Simulation summary

compound  space group  case  method  remark  result
monoclinic YInSi2O7  No. 5  -  r2SCAN meta-GGA  -  directionally averaged hole effective mass (harmonic mean) 2.436 mₑ
HCdOCl  P63mc  (11-20) surface, 9.1 Å film  DFT (PBE)  doubtful: it includes the strain energy of another functional's geometry  surface formation energy 0.33 J/m2